When the gas-phase dissociative electron attachment e⁻ + BMe2(dmp) → BMe(dmp) + CH3⁻ (dmp: 3-dimethylaminopropyl) is calculated with PBE0-D3(BJ)//ωB97X-D3(BJ) (remark: not checked against measurements), the thermochemical threshold energy at 0 K is 3.95 eV.